- monoclinic Tl₄Mg₂Na₅ (space group P2/m, no. 10): DFT-r2SCAN permittivity at 633 nm (ε1) -9.8, permittivity at 633 nm (ε2) 9.9
- orthorhombic Zn₃PtIr₂Y₂La (space group Amm2, no. 38): DFT-r2SCAN electrons per atom (filled shells, Ir 5d) 8.3, band centre from the Fermi level (filled shells, Ir 5d) -2.44 eV, electrons per atom (filled shells, Pt 5d) 9.2, band centre from the Fermi level (filled shells, Pt 5d) -3.41 eV, electrons per atom (filled shells, Zn 3d) 10, band centre from the Fermi level (filled shells, Zn 3d) -7.26 eV
- orthorhombic CrMg₂N₃ (space group Cmc2₁, no. 36): DFT-r2SCAN other spins edge below the valence band top 1.29 eV, other spins edge above the conduction band bottom 0.90 eV
- trigonal WTiNiO₆ (space group P3̄1c, no. 163): r2SCAN+U bulk modulus 160 GPa